amorphous Ba0.7Sc0.3O1.15 on GaN; r2SCAN with hybrid band edges (remark: a learned potential made the glass); hole injection barrier 0.313 eV
P-4m2 AlInP2(112) [zincblende (110)] on I-42d CuInSe2(110), fit 2; r2SCAN+rVV10 (remark: not checked against measurements); valence band discontinuity ΔEv (positive if higher in AlInP₂) -0.72 eV; conduction band discontinuity ΔEc (positive if higher in AlInP₂) 1.07 eV
orthorhombic InPO₄(011)/orthorhombic K₂S₃(010) junction; r2SCAN+rVV10 with HSE06 band edges; valence band discontinuity ΔEv (positive if higher in InPO₄) -2.22 eV; conduction band discontinuity ΔEc (positive if higher in InPO₄) -0.06 eV
C-type Pr₂O₃(110)/cubic Mg₂Ge(110) junction; r2SCAN+rVV10 with HSE06 band edges (remark: 4f levels left out); valence band discontinuity ΔEv (positive if higher in Pr₂O₃) -3.72 eV; conduction band discontinuity ΔEc (positive if higher in Pr₂O₃) 0.90 eV
Y₅Si₃/Si(100), with In segregation; r2SCAN with HSE06 band edges (remark: this method failed its lab check); φBn 0.17 eV; φBp 0.94 eV
HfO₂(010) [Pbca]/monoclinic InTaO₄(010) junction; r2SCAN+rVV10 with HSE06 band edges; valence band discontinuity ΔEv (positive if higher in HfO₂) 0.48 eV; conduction band discontinuity ΔEc (positive if higher in HfO₂) 1.13 eV
rhombohedral Ni₃Se₂(01-12) deposited on rhombohedral AlF₃(10-14); r2SCAN+rVV10; minimum distance across the interface d_min 1.99 Å; dipole-induced potential shift at the interface -1.87 eV
Si₁₋ₓGeₓ (x = 0.75)–Ge heterointerface grown on Si₀.₂₅Ge₀.₇₅(001); HSE06 + spin-orbit coupling; conduction band discontinuity ΔEc (positive if higher in Ge) 0.034 eV; valence band discontinuity ΔEv (positive if higher in Si₀.₂₅Ge₀.₇₅) -0.254 eV; calculated band gap Eg of Si₀.₂₅Ge₀.₇₅ 0.925 eV; calculated band gap Eg of Ge 0.704 eV
a-Y₀.₆Zn₀.₄O₁.₃ on top of InAs; r2SCAN with hybrid band edges (remark: a learned potential made the glass; this method failed its lab check); electron injection barrier 2.36 eV; hole injection barrier 2.172 eV
Au with Cl in solid solution (400 K); r2SCAN; free energy of grain boundary segregation -0.531 eV; grain boundary segregation energy for the lowest-energy site -0.638 eV; volume change per solute atom 5.056 Å³
Sn_Si at the B-type NiSi₂/Si(111) interface, sheet concentration of 1.95×10¹⁴ atoms/cm²; r2SCAN (remark: an idealized interface; this method failed its lab check); electron Schottky barrier height 0.59 eV; p-type SBH 0.19 eV
CoAl(110) deposited on molybdenum disilicide-structured MoSi₂(110); r2SCAN+rVV10; separation work 4.14 J/m²; adhesion energy Wad (capped at twice the metal's surface energy) 4.14 J/m²; contact angle 57 degrees; metal–substrate distance 2.14 Å